Calculated properties

Within rev-vdW-DF2, the reaction SiH2I2* → SiH2I* + I* on Si-terminated IrSi(011) (axes b < a < c) precovered with 2.5 CH2CHCH2 per nm² (1.57 nm² cell) (remark: not checked against measurements; it may split as it lands) is found to have a surface reaction energy ΔE, each adsorbate in its own cell of -2.11 eV.
Within harmonic transition-state theory on r²SCAN+rVV10//rev-vdW-DF2, the reaction HCOOH* → CHOH* + O* on Ru(0001) precovered with 2.9 tmm per nm² (1.02 nm² cell, tmm: trimethylenemethane) (remark: the same calculation in rev-vdW-DF2 missed its lab check on clean surfaces' barriers; the barrier may be too high, as the path starts above the reactants' lowest state) is found to have a log10 k_fwd (s⁻¹) at 200 °C of -0.2, a log10 k_fwd (s⁻¹) at 300 °C of 2.2, a log10 k_fwd (s⁻¹) at 400 °C of 3.9 and a log10(reaction probability per collision from the gas) at 300 °C, site blocking by the layer ignored of -8.1.
gaseous NbCl5(NCMe) (name: (acetonitrile)pentachloroniobium) was studied in B2GP-PLYP-D3(BJ)//ωB97X-D3(BJ) (remark: not checked against measurements; the ion may have a lower form), where its EA (adiabatic, anion made up of loosely associated fragments) equals 2.69 eV.
Within PW6B95-D3(BJ)//ωB97X-D3(BJ), the vapor-phase conversion of WHF5 and AlH3 into WH2F4 and AlH2F by exchange of ligands (remark: not checked against measurements; one step's saddle wasn't found in DFT) is found to have a ΔHTS (298 K, singlet, step 2 of 2, vs. separated reactants) of -159.5 kJ mol⁻¹.
an O vacancy with added F near the interface of monoclinic HfO2(001) on amorphous SiO2 (defect depth 1.5 Å from interface 1, host m-HfO2) was studied in HISS (remark: one site in one model; a lower state of another sort isn't counted; not checked against measurements), where its passivation reaction energy (negative if exothermic) exchanging atoms with F2 molecules (Fermi level at mid-gap of monoclinic HfO2) equals -6.16 eV and its passivation reaction energy (negative if exothermic) from HF, releasing 1/2 H2 (Fermi level at mid-gap of monoclinic HfO2) equals -3.12 eV.
the gas-phase dissociation TaCl4(hfac) → TaCl3(hfac) + Cl (hfac: hexafluoroacetylacetonato) was studied in r²SCAN-D4//ωB97X-D3(BJ) (remark: not checked against measurements), where its BDE at 0 K equals 3.22 eV.
the gas-phase dissociative ionization e⁻ + Ni(NMe2)2 → Ni(NMe2) + NMe2⁺ (rearranged) + 2 e⁻ was studied in r²SCAN-D4//ωB97X-D3(BJ) (remark: not checked against measurements; a ground state's spin is unsure), where its thermochemical threshold at 0 K equals 8.91 eV.
An In atom (with a share of the trapped electrons; neighbours O at 2.14, 2.18, 2.22 and 2.23 Å; nearest metal Ga at 2.60 Å; 2.26 Å from the defect) at an O vacancy holding one H (charge -1; as H on metal; the missing O was bonded to 3 In and 1 Zn; nearest metals In at 2.0 Å, Zn at 2.2 Å, In at 2.3 Å, In at 2.3 Å and Ga at 3.0 Å) in In-Ga-Zn oxide (amorphous, 3:1:1 metal atomic ratio) was studied in r2SCAN (remark: such values missed their lab check, which had only other elements; a learned potential made the glass; it may ionize in a larger cell; metals trap two of the electrons, and in HSE06 such forms are almost never as stable as charge +1; includes a lasting rearrangement of the glass), where its indium-115 quadrupolar coupling C_Q equals -237 MHz and its asymmetry parameter η of the electric field gradient tensor equals 0.12.
Within detailed balance with unit sticking on r²SCAN+rVV10//rev-vdW-DF2, SiCl3OCH(CH2N(CH3)2)(CH3)/NiSi(010) (Ni/Si-terminated, b < a < c) (remark: the same calculation in rev-vdW-DF2 missed its lab check on binding energies; the surface itself rearranges) is found to have a common logarithm of the desorption rate coefficient k_des in s⁻¹ at 200 °C of 2.1, a common logarithm of the desorption rate coefficient k_des in s⁻¹ at 300 °C of 5.0 and a common logarithm of the desorption rate coefficient k_des in s⁻¹ at 400 °C of 6.9.
The reaction Al* + F* + SiCl4(g) → AlCl* + SiFCl3(g) at a top Al atom (originally bonded to 6 F) on α-AlF3(01-12) at its sixfold site (1.92 nm² cell) was studied in ωB97M-V//r²SCAN+rVV10 (remark: not checked against measurements), where its reaction energy of ligand uptake equals -0.21 eV.
Within r²SCAN+rVV10, the band of the scissor of PH2 bonded to Ge (one mode per cell) at the reacting site after the step PH3(g) → PH2* + H* (at the two atoms of one dimer (bare Ge and bare Ge)) on clean (2 × 1) Ge(001) surface (computational cell 2.6 nm² in area) (remark: the product may have lower forms) is found to have a harm. freq. of 1082 cm-1 and a harmonic wavenumber with deuterium substituted for hydrogen of 777 cm-1.
Within r²SCAN+rVV10 on rev-vdW-DF2 geometries, an ordered monolayer of the carboxylic acid C12H22O2 (R-COOH → RCOO* + ½ H2, R = undec-10-enyl) on bare (110) surface of RuAl (remark: not checked against measurements; r2SCAN+rVV10's magnetism here may be an artefact; a small difference, which magnifies errors) is found to have a ΔE per added molecule (3.19 → 3.99 molecules/nm², ΔE < 0 favorable) of -2.4 eV and a ΔE per added molecule (3.99 → 5.32 molecules/nm², ΔE < 0 favorable) of -2.6 eV.
An oxygen vacancy in wurtzite beryllium monoxide in P6_3mc, no. 186 (M_tot = 0 μ_B at q = +2, M_tot = 1 μ_B at q = +1) was studied in DD-r²SCAN (remark: such values missed their lab check), where its relaxation energy in charge state +2, from the equilibrium geometry of charge state +1 equals 2.09 eV, its Huang–Rhys S of the final charge state +2 after a vertical transition at the geometry of charge state +1 equals 30, its effective phonon frequency ħΩ for charge state +2 in the +2/+1 configuration coordinate diagram equals 63 meV, its relaxation energy in charge state +1, from the equilibrium geometry of charge state +2 equals 2.07 eV, its Huang–Rhys S of the final charge state +1 after a vertical transition at the geometry of charge state +2 equals 26 and its effective phonon frequency ħΩ for charge state +1 in the +2/+1 configuration coordinate diagram equals 73 meV.
Within r²SCAN+rVV10, the etch step (*Si)(*SiF)2SiF + H2O(g) → (*Si)(*SiF)2Si(OH) + HF(g) (H2O replacing F) on F-terminated Si(110) (one F per surface Si atom) (simulation box with 1.25 nm² in-plane area) (remark: its k-points omit Γ, so the gap may be too wide) is found to have a calculated thin-slab bandgap (before the etch step, surface states included) of 2.00 eV, a calculated thin-slab band gap including surface states at the transition state of 1.99 eV and a calculated band gap Eg of the thin slab after reaction (surface states included, any gas-phase product removed) of 1.99 eV.
Within r²SCAN+rVV10//rev-vdW-DF2, SiH2I adsorbed on Si-terminated tetragonal MoSi2(112) precovered with 6.5 Br per nm² (1.24 nm² cell) (remark: the same calculation in rev-vdW-DF2 missed its lab check on clean surfaces; the surface itself rearranges; the layer has a lower arrangement that the search missed) is found to have a formation energy taking SiH4(g), HI(g) and H2(g) as reference states of -0.75 eV and a ΔΔE_ads vs. clean surface (positive = weaker binding) of 1.07 eV.
Interstitial oxygen next to a hydrogen interstitial in o-hafnium dioxide in Pca2_1, no. 29 (charge -1, at a 3-fold site of O, C1 symmetry, local vibrational mode: the highest of 3, mainly a stretch of O-H) was studied in PBEsol at r²SCAN's lattice (remark: rough, as the stretch pulls hard on its neighbours), where its harm. freq. equals 2948 cm-1.